Calculated properties

Crystal	Symmetry	Case	Method	Remark	Result
Σ9(221)[1-10] STGB in CsCl-type RuAl with Co substituted for Al	-	with 1.25 solute atoms per square nanometre	RPBE	not checked against measurements	lowest segregation energy relative to the same kind of site in bulk RuAl (negative if bound) -0.44 eV
hafnium	P6_3/mmc, no. 194	vacancy-mediated migration of germanium, on the Hf sublattice, in a pair with one Hf vacancy	PBEsol on r2SCAN geometries	not checked against measurements	in-plane migration barrier, (001) plane 0.89 eV; upper bound on the migration barrier for three-dimensional diffusion 1.05 eV; energy of the highest solute–vacancy exchange transition state above the lowest-energy solute–vacancy pair 0.89 eV; binding energy of the solute–vacancy pair (positive values mean binding) 0.12 eV
amorphous In-Ga-Zn oxide (In:Ga:Zn = 3:2:1)	-	O atom (bonded to 2 In, 1 Ga and 1 Zn; 3.20 Å from the defect) at an O vacancy with one H 3.5 Å away (charge -1; as H on metal; the missing O was bonded to 1 Ga and 3 Zn; the metals nearest to the vacant site are Zn at 1.5 Å, Ga at 1.7 Å, Zn at 2.0 Å, In at 3.3 Å and Ga at 3.5 Å)	HSE06 on r2SCAN geometries	such values missed their lab check; a learned potential made the glass; metals trap two of the electrons, and in HSE06 such forms are almost never as stable as charge +1	¹⁷O quadrupole coupling C_Q (eQV_zz/h) -2.31 MHz
bixbyite indium oxide	Ia-3, no. 206	substitutional nitrogen on the oxygen site paired with substitutional gallium on the indium site, charge 0, spin 1/2, on the In site with 6 O at a mean 2.19 Å, about C1 symmetry, nucleus: In with 6 O at 2.13 to 2.23 Å, 4.19 Å from the atom with the most spin	DD-PBE0 on HSE06 geometries	-	net unpaired spin inside the atomic Voronoi polyhedron 0.000 electrons
Sc at the Σ7 symmetric tilt grain boundary of bcc Mo with boundary plane (321) and tilt axis [-111]	-	preferred segregation site, areal solute density 1/0.93 nm⁻²	r2SCAN	-	distance from the Sc solute to the nearest Mo atom 2.79 Å; atoms-in-molecules (AIM) charge of the Sc solute atom 1.45 e; V_Vor(Sc solute) 19.6 Å3
Ga(CH3O)2(CH3) + CH3OH → Ga(CH3O)3 + CH4 (gas-phase protonolysis)	-	-	CCSD(T)//ωB97X-D3(BJ)	-	enthalpy change from reactants to products at 298 K -52.7 kJ/mol
α-cristobalite SiO2(101) with a single-silanol density of 4.9 nm⁻²	-	band of the O-H stretch of OH bonded to Hf and Si (one mode per cell) at the reacting site before the step Hf-O-H* + TiCl4 → Hf-O-TiCl3* + HCl (earlier: HfCl4 binds at O-H and loses Cl as HCl, then H2O replaces the grafted group's Cl with OH, releasing HCl (three times)), supercell cross-section 1.6 nm²	PBEsol	-	average bond length for the stretching mode 0.982 Å
RuSi	Pm-3m	Cr migration by the vacancy mechanism, on Ru's site, paired with a vacancy of Ru	r2SCAN	-	net atomic charge of Cr from Bader analysis, lowest-energy state 0.33 e; magnetic moment of Cr in the lowest-energy state 0 μB; ΔV_rel (ground state) -8.2 Å3; nearest chromium-silicon separation in the lowest-energy state 2.45 Å; nearest chromium-ruthenium separation in the lowest-energy state 2.94 Å